Computed values

Formula	Method	d(N–Si) at the transition state for the bond being cleaved [Å]	Magnitude of the TS imaginary frequency with the slab atoms held fixed [cm-1]	q_Bader(ads) at the TS [e]	ZPVE correction to the forward barrier height [eV]
SiHN(CH3)2(ads) → N(CH3)2(ads) + SiH(ads) on ScSi(010) (Sc/Si termination, cell axes c < a < b)	rev-vdW-DF2	2.56	177	-1.06	-0.06